Simulation summary

crystal; space group; theory; remark; net magnetic moment μ [μB per atom]
USiSe; I4/mmm; r2SCAN meta-GGA; the magnetic order is undecided; 0.72
Cl2 N1 Ta1; C2/m; r2SCAN+rVV10; -; 0.00
LiPt5Cu3; Pmmm; r2SCAN meta-GGA; -; 0.00
Rb2Ni9In8Ga3; R-3m; r2SCAN+rVV10; -; 0.00
Ag2Al2Te3Se; C2; r2SCAN+rVV10; -; 0.00
As3 Rb2 Rh4 Si1; P4̄m2; r2SCAN meta-GGA; -; 0.00
CuSe; P63mc; r2SCAN+rVV10; -; 0.00
GeS2; P21/m; r2SCAN+rVV10; -; 0.00
B1 O2 Rb1; Pnma; r2SCAN+rVV10; -; 0.00
Be11 Pd13 Zn2; Cmmm; GGA-PBEsol; -; 0.00
Mo2 Te6 W1; Cm; r2SCAN+rVV10; -; 0.00
La2SnF8; R-3m; r2SCAN meta-GGA; -; 0.00
Ag1 Au2 Ga3 O15 Sc6; Cm; r2SCAN meta-GGA; -; 0.00
Ge4 N16 Ti19; R3̄m; r2SCAN meta-GGA; -; 0.00
Ag1 Hg3; Cmcm; revTPSS; -; 0.00
RhV3O9; P63/mmc; r2SCAN meta-GGA; -; 0.00
Li2 Pd2 Zn1; I4/mmm; r2SCAN meta-GGA; -; 0.00
Cu1 H1 Zr1; P4/nmm; r2SCAN meta-GGA; -; 0.00
Os1 Y1; Pm3̄m; r2SCAN meta-GGA; -; 0.00
Cu7Si6O18; R3; r2SCAN meta-GGA; the magnetic order is undecided; 0.16
Al4 C14 Nb4 Si7; P3m1; r2SCAN meta-GGA; -; 0.00
GeB2O4; Ama2; r2SCAN meta-GGA; -; 0.00
Be1 Hf5 N3; P3m1; r2SCAN meta-GGA; -; 0.00
Cs2 H6 K1 Y1; R3̄m; r2SCAN meta-GGA; -; 0.00